wurtzite GaN with Zn on 2.08% of the cation sites and O on 2.08% of the anion sites, stress-free, one quasi-random Ga47ZnN47O cell, uniform polarization reversal through the layered hexagonal structure; LDA (remark: the same calculation in r2SCAN+rVV10 missed its lab check; real films switch at far lower fields); intrinsic Ec from the steepest slope of the path (forward) 40.7 MV/cm; intrinsic coercive field for backward switching, from the steepest slope of the energy path 40.7 MV/cm
ionizing collision of an electron with a free RuO2F2 molecule producing RuO2F + F⁺ + 2e; CCSD(T)//ωB97X-D3(BJ) (remark: not checked against measurements; some of this molecule's thresholds have a large triples correction); Eth (thermochemical, 0 K) 20.39 eV
SnO2:W (P42/mnm, 3.12% of Sn sites, [W] = 8.6×10²⁰ cm⁻³), periodic array of neutral dopants, at the undoped r2SCAN lattice, no spin-orbit coupling; LAK on r2SCAN geometries (remark: not checked against measurements); calculated mean energy of the majority-spin W d level in the gap (above the valence band edge) 1.51 eV; calculated bottom of the majority-spin W d level in the gap (above the valence band edge) 1.50 eV; calculated top of the majority-spin W d level in the gap (above the valence band edge) 1.52 eV; filling of the majority-spin W d level in the gap 100 %; share on W of the majority-spin W d level in the gap 70 %
polar orthorhombic hafnium oxide in Pca21, diffusion of interstitial indium, path: the lowest for long-range travel along one line, charge +3; PBEsol (remark: depends on the cell's size; not checked against measurements); barrier height for migration 2.25 eV; migration volume ΔVm = ∂Em/∂P 2.1 Å³; dE_m/dε for in-plane biaxial strain, (001) plane (ε > 0 in tension) -47 meV/%; slope of the hopping barrier versus tensile strain for uniaxial loading along [100] -59 meV/%